We ran r2SCAN+rVV10 on the reaction HfCl4 → HfCl3* + Cl* at a full inhibitor layer of benzotriazole (bound by benzotriazole + OH* → C6H4N3* + H2O; 4.2 per nm²), less one molecule per cell, on amorphous HfO2 with 6.7 OH/nm² (surface cell area 1.19 nm²) (remark: not checked against measurements; one patch of a glass that a learned potential made; other bonds change too) and found that its reaction energy to the adsorbed products, relative to the separated reactants is -1.40 eV.